Calculated properties

- (401)-oriented intermetallic V$_{3}$W$_{4}$Mo$_{4}$ surface (C2/m): r²SCAN workfunction 3.94 eV
- cobalt aluminum silicide Co$_{6}$AlSi (P4/mmm), (112) surface plane: r²SCAN workfunction 4.93 eV
- YSc4O (Cmcm), (021) surface: r²SCAN workfunction 3.05 eV
- yttrium gallium oxide Y$_{6}$Ga$_{3}$O$_{2}$ (I4/mmm), (102) surface plane: r²SCAN+rVV10 workfunction 2.79 eV